Calculated properties

1. YRhGe2 (Immm): r²SCAN plasma frequency along the a axis 4.8 eV, plasma frequency along the b axis 1.9 eV, c-axis plasma frequency 2.2 eV
2. BaGe2P2 (P42mc), temperature: 300 K: r²SCAN median mean free path of heat-carrying phonons 69 nm, median heat-carrier speed 2.6 km s⁻¹, thermal-conductivity-weighted median phonon lifetime 28 ps
3. Mn3Nb6O11 (P-3m1), temperature: 600 K: r²SCAN+U phononic part of the thermal conductivity 5.6 W/m-K, k_L (no isotope scattering) 5.6 W/m-K, lattice thermal conductivity including grain-boundary scattering (100 nm grains) 3.8 W/m-K, thermal diffusivity α (lattice only) 1.8 mm²/s, heat capacity at constant volume (C_v) 3.17 MJ/(m³ K), heat-capacity-weighted anharmonic linewidth (% of frequency) 2.6
4. arsenopyrite-type FeSbS, temperature: 300 K: r²SCAN phonon frequency at which cumulative κ_lat reaches 50% of the total 64 cm-1, phonon frequency at which cumulative κ_lat reaches 90% of the total 132 cm-1